{"formula": "Na2TlCl5", "sg": "I4mm, No. 107", "xc": "HSE06", "remark": "doubtful: two programs disagree under PBEsol", "lattice parameter c [Å]": 12.03, "mean bond length between the Na site and its 10 nearest neighbours [Å]": 3.834}
{"formula": "WIr2Co", "sg": "Amm2, No. 38", "xc": "SCAN", "computed energy gap [eV]": 0.0}
{"formula": "CuIn4GaO8", "sg": "F-43m, No. 216", "xc": "PBEsol", "remark": "doubtful: the average over energy may be far from the value at the Fermi level itself, and can even change the other way", "density of states within about 0.4 eV of the Fermi energy [states/eV per atom]": 0.395, "spin polarization near EF [%]": -33.28}
{"formula": "TaVSi6C8", "sg": "Pm", "case": "+3% uniaxial strain along [100]", "xc": "r²SCAN", "lattice constant a [Å]": 5.550, "b [Å]": 3.098, "lattice parameter c [Å]": 10.58, "density [g cm⁻³]": 4.602, "mean NN distance [Å]": 1.912, "shortest center-to-vertex distance in the Ta coordination polyhedron [Å]": 2.048}
{"formula": "TiPtS4", "sg": "P2/m", "xc": "r2SCAN+rVV10", "computed energy gap [eV]": 0.6}
{"formula": "AlSbSe", "sg": "P21/m, No. 11", "xc": "rev-vdW-DF2", "hole conductivity effective mass (directional harmonic mean) [m_0]": 0.697, "G_Hill [GPa]": 12.09, "VRH-averaged elastic modulus E [GPa]": 29.94, "VRH Poisson's ratio": 0.239}
{"formula": "WCo3", "sg": "R-3m", "xc": "PBEsol", "ΔHf [eV/atom]": -0.1}
{"formula": "NbPtSe2Te2", "sg": "P-3m1, No. 164", "xc": "PBEsol+DMFT", "long-time d-shell moment in the paramagnet (maximum over sites) [μB]": 0.240, "max. d-shell μ_inst [μB]": 1.775, "quasiparticle mass renormalization": 1.146}